Calculated properties

crystal  space group  theory  remark  energy of mixing from HgTe and HgS in the F-43m structure [meV/atom]
Hg₄Te₃S  P4̄3m  SCAN  doubtful: it includes the strain energy of another functional's geometry  22.64
Hg₂TeS  P4̄m2  hybrid DFT (HSE06)  doubtful: it includes the strain energy of another functional's geometry  33.87